DFT results

According to HSE06-D3(BJ)//r2SCAN+rVV10, the etch step *In + *OH + HCl(g) → *In-Cl + H2O(g) (HCl turning OH into H2O, with its Cl going to In; once the site has reacted with 1 HCl) on bare a-InGaZnO$_4$ (surface unit cell of 1.16 nm²) (remark: not checked against measurements; one patch of a glass that a learned potential made; other bonds change too; the reference surface relaxed to a lower form) has a reverse barrier (from the adsorbed products) of 1.27 eV and an overall barrier (largest rise from any state to a later one, desorption included) of 1.20 eV.
At the r2SCAN+rVV10 level, the reaction SiH4(g) → SiH3* + H* (dissociative adsorption; SiH3 goes to the Al adatom and H to the Al rest atom) at an adatom and the nearest rest atom (bare Al and bare Al) on clean AlN(0001)-2×2 with Al adatoms (1.00 nm² cell) (remark: this method missed its lab check on barriers; other bonds change too; the product isn't quite the equation's) shows a reverse barrier (from an intermediate) of 1.27 eV.
At the HSE06-D3(BJ)//r2SCAN+rVV10 level, the reaction Ga(CH3)3(g) + H* → Ga(CH3)2* + CH4(g) (exchange with a surface group; the molecule's C atom bonds to the surface group's H atom, and the rest of the molecule stays on the surface) at a surface Ga atom on H-terminated GaN(0001) (θ_H = 0.75 ML, cell area 1.05 nm²) (remark: not checked against measurements; other bonds change too; the product isn't quite the equation's) shows a reverse barrier (from the adsorbed products) of 0.92 eV.
At the rev-vdW-DF2//r2SCAN+rVV10 level, the reaction SiH2Cl* → SiH2* + Cl* (decomposition of an adsorbed fragment; the group's Cl moves to a surface Si atom that is three or more bonds from its site, and its Si atom bonds to a surface Si atom that is two bonds from its site) at the two atoms of one dimer (Si-SiH2Cl and Si-Cl) on otherwise clean Si(001)-2×1 with an in-plane strain of +3.0% (surface cell area 2.51 nm²) (remark: r2SCAN+rVV10 missed its lab check on barriers; a bare dimer is flat rather than buckled in some state; its electronic state is in doubt; on this stretched face a flat dimer may be lower; the path was followed in a higher electronic state) shows a reverse barrier of 0.92 eV.
According to LC-ωPBE, O vacancy in the vicinity of the a-InGaZnO$_4$/a-SiO$_2$ interface (model no. 2) (5.4 Å into the amorphous SiO2 from interface 1, total charge 0, reaction: Si-Si + a free H atom → Si• + H-Si, or a bridge of H) (remark: one path at one site in one model; a doubtful saddle; no saddle lies above both ends; not checked against measurements) has a reverse barrier of 1.05 eV.
According to rev-vdW-DF2//r2SCAN+rVV10, the etch step *NiCl + *Cl → NiCl2(g) (the Ni is an adatom, and takes Cl from the terrace) on NiAl(110) surface carrying 4.3 Cl atoms per nm² on its terrace (surface unit cell of 0.92 nm²) (remark: not checked against measurements; the product is barely a minimum) has a reverse barrier (from the adsorbed products) of -0.03 eV.
At the DFT-r2SCAN level, oxygen vacancy near the Al$_2$SiO$_5$/GaN(0001) interface (0.8 Å into the amorphous Al2SiO5 from interface 1, the Ga face, (0001), of GaN against Al2SiO5, total charge +1, reaction: H in the O vacancy → the vacancy + H on a nearby anion) (remark: one path at one site in one model; the products have a lower arrangement; not checked against measurements) shows a reverse barrier of 1.07 eV and a reaction energy (final less initial state) of 1.44 eV.
According to DFT-HSE06, a •Si≡C_3 centre near the polar-face 4H-SiC/SiO$_2$ interface (0.8 Å into the 4H-SiC from interface 1, the Si face, (0001), of 4H-SiC against SiO2, total charge -1, reaction: Si-H + H in a bond of the channel → bare Si + H2) (remark: one path at one site in one model; the bonds that change differ from those named; an end point may not be fully relaxed; more than one step, with one saddle converged; the path dips below its end; this method missed its lab check) has a reverse barrier of 1.07 eV.
At the ωB97M-V//r2SCAN+rVV10 with a CCSD(T) cluster correction level, the reaction O-SiH2(NHtBu)* + H2O → O-SiH2(OH)* + tBuNH2 (co-reactant's ligand exchange; following O-H* + SiH2(NHtBu)2 → O-SiH2(NHtBu)* + tBuNH2; the grafted Si is bonded to one O of the surface) on a-SiO$_2$ with 4.1 OH/nm² (surface cell area 1.45 nm²) (remark: r2SCAN+rVV10 missed its lab check on barriers; a higher saddle may lie on the way; one patch of a glass that a learned potential made; the by-product is still bonded) shows a reverse barrier (from the adsorbed products) of 0.21 eV.
At the r2SCAN+rVV10 level, a trivalent germanium center back-bonded to three silicon atoms near the SiO$_2$/Si$_{0.75}$Ge$_{0.25}$(001) interface (relaxed Si$_{0.75}$Ge$_{0.25}$) (0.5 Å into the Si0.75Ge0.25 from interface 2, total charge 0, reaction: Ge• + H2 → Ge-H + H) (remark: one path at one site in one model; the released atom ends up bonded, not free; the same calculation in HSE06 missed its lab check) shows a reverse barrier of 0.87 eV.
According to RPBE, a Ge dangling bond (backed by two O and one Ge) near the interface of GeO2 on Ge(001) (model 2) (1.1 Å into the amorphous GeO2 from interface 1, total charge 0, reaction: Ge• + H2 → Ge-H + H) (remark: one path at one site in one model; the products have a lower arrangement; not checked against measurements) has a reverse barrier of 0.04 eV and a reaction energy (final less initial state) of 1.51 eV.
At the rev-vdW-DF2//r2SCAN+rVV10 level, the etch step *Ga + *OH + HBr(g) → *Ga-Br + H2O(g) (HBr turning OH into H2O) on GaAs(110), with one OH on each top Ga and one H on each top As (1.35 nm² cell) (remark: not checked against measurements; a higher saddle may lie on the way; the saddle covers only a later part of the step; the saddle covers only part of the step; the surface is metastable, as it has a lower form) shows a reverse barrier (from the adsorbed products) of 0.51 eV.